At the PET-OMAD-S (machine-learned potential) level, Hf₄CN₃ (C2/c) (+1.5% shear strain between [010] and [100]) shows a strain energy of 1.400 meV per atom and a σ_shear of 2.538 GPa.
At the r2SCAN+rVV10 level, eriochalcite (H₄CuO₂Cl₂) (at 7.5 GPa) (remark: doubtful) shows a m_e* of 1.70 m_0.
According to MEAM (force field), Mo3Pt5 (Pmm2) (+2.4% uniaxial strain along [100]) has a strain energy of 3.287 meV per atom and an applied uniaxial stress (σ > 0 for tension) of 2.877 GPa.
At the DFT-LDA level, HfFe₄Zr (F4̄3m) (+2% uniaxial strain along [001], other dimensions held) shows a net magnetic moment μ of 0.84 μB per atom.
According to r2SCAN meta-GGA, In6N5As (P31m) (-1.6% uniaxial strain along [11-20]) has an atomic volume of 17.2 Å³/atom.
At the PET-MAD-S 1.6 (machine-learned potential) level, MoWO6 (P4mm) (-1% biaxial strain in the (001) plane) shows an atomic volume of 14.0 Å³/atom.
According to MGGAC, Ca₂Pd₆Ga (C2/m) (+2% uniaxial strain along [100]) has a density of electronic states g(E) within roughly 0.2 eV on either side of the Fermi level of 0.310 states/eV per atom.
According to HSE06 hybrid DFT, BaRuPtO6 (P-31c) has a net magnetic moment μ of 0.22 μB per atom.
According to rev-vdW-DF2, niobium diselenide (P6₃mc) (-0.5% uniaxial strain along [11-20]) has a density of electronic states g(E) within roughly 0.4 eV on either side of the Fermi level of 0.742 states/eV per atom, a strain energy of 0.236 meV per atom and an applied uniaxial stress (σ > 0 for tension) of -0.640 GPa.
According to rev-vdW-DF2, CrGe₂F₆ (P1̄) has a net magnetic moment μ of 0.44 μB per atom.
At the DFT (PBEsol) level, CrCu₅ (Cmmm) (on the lattice of CrPt5) shows a density of electronic states g(E) within roughly 0.2 eV on either side of the Fermi level of 0.466 states/eV per atom, a spin polarization P close to the Fermi level of -2.85 % and a largest atomic spin magnetic moment of 3.533 μ_B.
According to SCAN+rVV10, AgCuBi (I4/mmm) (+1.2% uniaxial strain along [100]) has a calculated E_gap of 0.00 eV.
According to r2SCAN+D3(BJ), Cu₂HfTe₃ (P2₁/m) has a density ρ of 7.481 g/cc, a mean nearest-neighbour distance of 2.641 Å, a lattice parameter along the a axis of 7.582 Å, a cell parameter along the b axis of 3.964 Å, a c lattice constant of 10.53 Å and an angle between the a and c axes of the conventional cell of 105.0 deg.
At the r2SCAN meta-GGA level, MgY₂S₃ (P3̄m1) shows an atomic volume of 20.1 Å³/atom.
According to PET-OMat-S (machine-learned potential), Al₄N₃P (R3m) has an elastic stiffness coefficient c44 of 69.29 GPa, a VRH Poisson's ratio of 0.264, an empirically estimated Vickers hardness of 11.90 GPa, a polycrystalline P-wave velocity of 9.082 km/s, a transverse wave speed c_T in a polycrystalline solid of 5.146 km/s and an elastic Debye temperature θ_D of 731.8 K.
At the TASK level, Cs2TlAlCl6 (Fm-3m) (-0.75% biaxial strain in the (111) plane) shows a calculated smallest direct gap of 5.994 eV.
At the PBEsol+SOC level, PuFe₂ (P6₃/mmc) shows a calculated E_gap of 0.00 eV.
At the HSE06 hybrid DFT level, M-type lutetium tantalate (C2/c) (+2% biaxial strain in the (100) plane) shows a maximum distance from Ta to its first-shell neighbors of 1.943 Å and an out-of-plane strain ε_⊥ for the (100) orientation of -1.279 %.
According to WC, Fe₂CoPt₂Ni (P4mm) has a net magnetic moment μ of 1.48 μB per atom.
According to r2SCAN meta-GGA, BiAs₃Se₆ (P2₁/m) (+0.75% biaxial strain in the (001) plane) has an atomic volume of 27.0 Å³/atom.
According to HSE06 hybrid DFT, LiScRhPt (F4̄3m) (on the lattice of MgScRhPt) has an elastic stiffness coefficient c44 of 47.09 GPa, a VRH Poisson's ratio of 0.321, a polycrystalline P-wave velocity of 4.008 km/s, a transverse wave speed c_T in a polycrystalline solid of 2.060 km/s and an elastic Debye temperature θ_D of 272.8 K.
At the r2SCAN meta-GGA level, Ca₆Pt₂Au (P3̄1m) shows an atomic volume of 32.5 Å³/atom.
At the r2SCAN meta-GGA level, HfZr4N4 (I4/m) shows an atomic volume of 13.3 Å³/atom.
At the PBEsol+DMFT level, Ti₅SnGa₂O₂ (Amm2) shows a highest long-lived on-site d-electron moment in the paramagnetic (PM) phase of 0.183 μ_B, a largest unscreened (instantaneous) d-shell local moment of 1.613 μ_B and a quasiparticle mass renormalization of 1.235.
At the r2SCAN meta-GGA level, PbSi₈C (R3m) shows a ΔE_f of 0.37 eV per atom.
According to HSE06+D3, C₅H₆N₂O₅ (P1̄) (at 4 GPa) has a calculated E_gap of 3.50 eV.
At the DFT (PBEsol) level, Fe₅GaGe₂ (I4/mmm) shows a ΔE_f of -0.14 eV per atom.
At the DFT-LDA level, MgSn₂O₃ (C2/m) (-3% biaxial strain in the (001) plane) shows a hole effective mass m_h* harmonically averaged over directions of 0.916 m_0.
According to DFT (PBEsol), LiYbSe₂ (R3̄m) (remark: without LO-TO splitting) has an ω_max(Γ) of 258 1/cm.
At the HSE06 hybrid DFT level, CoNi₂Sn₃ (P3̄m1) (remark: doubtful: it relaxed to a cell whose proportions differ from the given one's by over 8%) shows an atomic volume of 15.5 Å³/atom.
At the r2SCAN meta-GGA level, In2Ga2P3Sb (Cm) shows a mean distance between the phosphorus site and the 4 closest atoms of 2.494 Å.
At the DFT (PBEsol) level, Rb2ZnGeSe4 (P4/nbm) shows an energy relative to the ordered I4̄2m structure of 8.873 meV per atom and a hole effective mass m_h* harmonically averaged over directions of 0.626 m_0.